Calculated properties

An O atom (bonded to 4 Hf at 2.17 to 2.22 Å; 3.2 Å from the defect's centre; 2.6 Å into the monoclinic HfO2 from the interface) at an O vacancy (charge +1; spin moment 1 μB; 0.8 Å into the monoclinic HfO2 from the interface) in a stack of monoclinic HfO2(001) film on an amorphous SiO2 substrate was studied in r2SCAN ΔSCF on HSE06 geometries (remark: atoms' shifts narrowly missed their lab check; one small model of the interface; the mean of any spin-split line), where its core-level O 1s binding-energy shift (relative to the same atom without the defect) equals 0.37 eV.